DFT results

Compound	Space group	System	Theory	Result
ordered GeSe₀.₇₅S₀.₂₅	P1̄	at 600 K	r2SCAN+rVV10	lattice thermal conductivity 1.9 W m-1 K-1; monoisotopic lattice thermal conductivity 2.0 W m-1 K-1; lattice thermal conductivity κ_L for 100 nm grains 1.6 W m-1 K-1; thermal diffusivity due to phonons 1.1 mm²/s; constant-volume heat capacity 1.78 MJ/(m³ K); mode-heat-capacity-weighted average anharmonic linewidth as a percentage of frequency 2.4
ZnInGaO₄	Cmcm	at 600 K	r2SCAN	lattice thermal conductivity κ_L in the a direction 7.6 W m-1 K-1; κ_lat (b axis) 7.4 W m-1 K-1; c-axis lattice thermal conductivity 11 W m-1 K-1